DFT results

Formula  Space group  System  Method  Remark  Result
antifluorite Li₂O  -  biaxially strained by +2.4% in the (110) plane  WC  -  strain-induced change in total energy 5.133 meV per atom; mean biaxial stress (tension positive) 4.107 GPa
ZrTa₇C₈  #139  -  MACE-MPA-0 (machine-learned potential)  without LO-TO splitting  top zone-centre optical mode 652 cm-1